Simulation summary

| crystal | symmetry | system | theory | result |
|---|---|---|---|---|
| Ta₁₅Sc₂Nb₁₃C₁₅ | Cm, #8 | pair in the close arrangement | r2SCAN meta-GGA | electronic density of states near the Fermi level (within about 0.4 eV) 0.401 states/eV per atom; pair binding energy (negative = bound) 0.216 eV |
| Be12Fe | I4/mmm | - | r²SCAN+rVV10 | electronic density of states near the Fermi level (within about 0.4 eV) 0.195 states/eV per atom |
| ScAgZn₂ | Fm3̄m, #225 | neutral Sc monovacancy (VSc), calculated in a cell of 32 atoms | HSE06 hybrid DFT | electronic density of states near the Fermi level (within about 0.4 eV) 0.350 states/eV per atom |
| Hf₃Zr₃NiBi₂ | P31m, #157 | neutral Hf monovacancy (VHf), calculated in a cell of 27 atoms | HSE06 hybrid DFT | electronic density of states near the Fermi level (within about 0.4 eV) 0.548 states/eV per atom |
| MnNi6Zn | P4/mmm | neutral Ni-on-Mn antisite, 32-atom cell | r2SCAN meta-GGA | electronic density of states near the Fermi level (within about 0.4 eV) 0.775 states/eV per atom; spin polarization around the Fermi energy -52.38 %; net spin magnetization integrated over the cell 24.82 μ_B; largest local magnetic moment (spin contribution) 3.588 μ_B |
| SrLaGa₂ | P1̄, #2 | neutral native Sr interstitial (Srᵢ), calculated in a cell of 32 atoms | r2SCAN meta-GGA | electronic density of states near the Fermi level (within about 0.4 eV) 0.619 states/eV per atom |
| HfPd₅Cu₂ | C2/m, #12 | neutral Hf monovacancy (VHf), calculated in a cell of 32 atoms | DFT (PBEsol) | electronic density of states near the Fermi level (within about 0.4 eV) 0.771 states/eV per atom |
| HfZrVS₆ | R3, #146 | neutral Zr monovacancy (v_Zr), calculated in a cell of 36 atoms | vdW-DF-C09 | electronic density of states near the Fermi level (within about 0.4 eV) 0.235 states/eV per atom; net spin magnetization integrated over the cell 0.000 μ_B; largest local magnetic moment (spin contribution) 0.000 μ_B |
| hcp Al | P63/mmc | Sn substituting for Al, 1 in 48 | mBEEF | electronic density of states near the Fermi level (within about 0.4 eV) 0.432 states/eV per atom |
| La₃Zn₂Ga | P4/mmm, #123 | Li atom occupying a Zn lattice site (LiZn), sublattice concentration 1/8 | HISS | electronic density of states near the Fermi level (within about 0.4 eV) 0.715 states/eV per atom |
| C11b HfPd₂ | - | - | LAK | electronic density of states near the Fermi level (within about 0.4 eV) 0.502 states/eV per atom |
| RhGaSb | F4̄3m, #216 | - | vdW-DF-C09 | electronic density of states near the Fermi level (within about 0.4 eV) 0.404 states/eV per atom |